First-principles data

Formula & System & Theory & Remark & Shift of the vacuum level from the unmodified surface (against the potential deep in the slab) [eV] \\
\hline
GaN(10$\bar{1}$0) slab with 1.0 HBr per nm² adsorbed on its originally bare surface & 0.99 nm² supercell & RPBE//r²SCAN+rVV10 & - & 0.45 \\
Cl/4H-SiC(11$\bar{2}$0) at 7.5 Cl per nm², starting from the bare surface & 1.07 nm² supercell & r²SCAN+rVV10 & this method missed its lab check on level shifts & 0.59 \\
Si(111)(2×2) + 2.6 I/nm², adsorbed on the bare adatom–rest-atom surface & 1.53 nm² supercell & r²SCAN+rVV10 & a rebuilt layer, which a real surface needn't reach; this method missed its lab check on level shifts & 0.16 \\
reconstructed α-cristobalite SiO$_2$(101) with NH$_2$, after adsorbing 2.5 HF per nm² & 1.63 nm² supercell & RPBE//r²SCAN+rVV10 & the surface is metastable, as it has a lower form & 0.85 \\
GaAs (110) surface, bare before adsorption, with 8.9 × 10¹⁴ Br atoms/cm² adsorbed & 1.35 nm² supercell & HSE06//r²SCAN+rVV10 & a rebuilt layer, which a real surface needn't reach; r2SCAN+rVV10 missed its lab check on level shifts & 0.83 \\
OH-terminated a-HfO$_2$ (6.7 OH/nm² before exposure) after taking up 1.7 HCl/nm² & 1.20 nm² supercell & HSE06//r²SCAN+rVV10 & a rebuilt layer, which a real surface needn't reach; one patch of a glass that a learned potential made & 0.77 \\
α-Al$_2$O$_3$(1$\bar{1}$02) (initially bare) after replacement of 0.8 O/nm² with 2 Br per O & 1.22 nm² supercell & RPBE//r²SCAN+rVV10 & - & 0.88 \\
Ge(110):H with one H on every top-layer Ge atom, after uptake of 4.4 HCl per nm² & 1.36 nm² supercell & rev-vdW-DF2//r²SCAN+rVV10 & a rebuilt layer, which a real surface needn't reach; r2SCAN+rVV10 missed its lab check on level shifts & 0.95 \\
pristine rutile GeO$_2$(110) after substitution of 2 Br for each of 0.9 O/nm² & 1.07 nm² supercell & RPBE//r²SCAN+rVV10 & sensitive to the slab's thickness & -0.05 \\
initially clean MgO(100) with 0.7 nm⁻² O exchanged for S & 1.41 nm² supercell & HSE06//r²SCAN+rVV10 & - & 0.49 \\
initially bare tetragonal SrTiO3(001), SrO-ended, after replacing 9.9 O per nm² by S & 1.21 nm² supercell & r²SCAN+rVV10 & the slab may be too thin; this coverage is unstable against its neighbours, or a lower structure was missed & 3.29 \\
diamond(111), with one H on each top C atom, after adsorbing 2.3 HF per nm² & 0.88 nm² supercell & RPBE//r²SCAN+rVV10 & a rebuilt layer, which a real surface needn't reach; r2SCAN+rVV10 missed its lab check on level shifts & 0.89 \\